Calculated properties

formula	symmetry	system	method	remark	result
Sb in place of one Al atom in the top plane of the Al-terminated NiAl(100) surface	-	-	r2SCAN+rVV10 on rescaled rev-vdW-DF2 geometries	the same calculation in rev-vdW-DF2 missed its lab check on pure metals; run without spin, though it may be magnetic; metastable, as the impurity lies lower away from the site	segregation energy E_seg with respect to the same type of site at a depth of 5.7 Å (negative if this site is favoured) -2.43 eV
an SnS-type monolayer of SiGeSeTe (Si and Te above, Ge and Se below)	-	in a form with the polar displacement turned along the zigzag axis, on the polar form's lattice	LDA	not checked against measurements; the gap closes, so it's sensitive to the k-mesh	E − E_polar 18.13 meV per 4-atom cell
amorphous oxide with a metal composition of In:Ga:Zn = 2:3:1	-	Zn atom (bonded to 3 O at 1.85 to 1.96 Å), defect-free, quenched sample 3	r²SCAN	such values missed their lab check; a learned potential made the glass	C_Q(⁶⁷Zn) 48.1 MHz; asymmetry parameter of the nuclear quadrupole interaction 0.63
gas-phase conversion of SiF4 to SiF3OOH via protonolysis by H2O2 with release of HF	-	-	ωB97M-V//ωB97X-D3(BJ)	-	transmission coefficient κ (Eckart tunneling, highest TS, 100 °C) 1.5; transmission coefficient κ (Eckart tunneling, highest TS, 200 °C) 1.3; transmission coefficient κ (Eckart tunneling, highest TS, 300 °C) 1.2; transmission coefficient κ (Eckart tunneling, highest TS, 400 °C) 1.1
gaseous Mn(CO)4	-	name: tetracarbonylmanganese	G0W0@ωB97X-D3(BJ)//ωB97X-D3(BJ)	not checked against measurements; a ground state's spin is unsure	E_B of occupied level 7 (numbered from the HOMO, degenerate levels grouped) 14.7 eV; E_B of occupied level 8 (numbered from the HOMO, degenerate levels grouped) 15.7 eV; E_B of occupied level 9 (numbered from the HOMO, degenerate levels grouped) 16.0 eV; E_B of occupied level 10 (numbered from the HOMO, degenerate levels grouped) 16.3 eV; E_B of occupied level 11 (numbered from the HOMO, degenerate levels grouped) 16.6 eV; E_B of occupied level 12 (numbered from the HOMO, degenerate levels grouped) 18.9 eV
GeTe	R3m	polar rhombohedral structure, in compression along [0001], other stresses relaxed	r²SCAN	-	small-strain Young's modulus 25 GPa
CHCCHCC adsorbed on Al/Co-terminated CoAl(110) precovered with 3.3 I per nm²	-	0.91 nm² cell	rev-vdW-DF2	this method missed its lab check on clean surfaces	formation energy (reference species: CH4(g), H2(g)) 6.80 eV; ΔΔE_ads vs. clean surface (positive = weaker binding) 0.83 eV
NH3* decomposition to NH2* + H* over Ir(211) in the presence of coadsorbed ethylcyclopentadienyl (EtCp) at 1.6 nm⁻²	-	1.82 nm² cell	harmonic transition-state theory on r2SCAN+rVV10//rev-vdW-DF2	the same calculation in rev-vdW-DF2 missed its lab check on clean surfaces' barriers; any barrier to entering the layer is left out	log10 of the reactive sticking probability at 300 °C, assuming no blocking by the layer 0.0